DFT results

1. stepped silicon (001)-(2×1) surface, rebonded SB edge structure, all other surface sites capped by H, reaction GeH3* + H* → GeH2* + H2(g) (elimination from an adsorbed fragment; the group's H leaves with the other site's H, and its Ge atom bonds to that site) at two neighbouring rebonded atoms at a step's foot (Si-GeH3 and Si-H), 4.73 nm² simulation cell: transition-state theory on HSE06-D3(BJ)//r2SCAN+rVV10 with a CCSD(T) cluster correction (remark: not checked against measurements) common logarithm of the reaction rate constant over the barrier (s⁻¹) at T = 400 °C -9.5, common logarithm of the reaction rate constant over the barrier (s⁻¹) at T = 600 °C -4.3, common logarithm of the reaction rate constant over the barrier (s⁻¹) at T = 800 °C -1.1, common logarithm of the reaction rate constant over the barrier (s⁻¹) at T = 1000 °C 1.2